DFT-PBE gives a (110) film of HgTe (about 12 Å thick, with S for the outermost Te) an electron affinity of 5.05 eV.